According to r2SCAN meta-GGA, a Zn atom (bonded to 5 O; 3.91 Å from the defect) at interstitial H (charge +1; as a hydroxyl; nearest metals Ga at 2.5 Å, Zn at 2.5 Å, Zn at 2.9 Å, In at 3.1 Å and In at 3.4 Å) in low-density amorphous InGaZnO₄ (5.24 g/cm³) (remark: not checked against measurements; a learned potential made the glass; without the cell's charged background, about 0.2 eV higher per unit of positive charge; with the core hole its sign may differ) has an initial-state Zn 1s core-level shift (CLS) from the mean Zn binding energy in the defect-free film of 0.36 eV and a Zn 1s BE shift (initial state only, same atom, defective minus pristine) of -0.07 eV.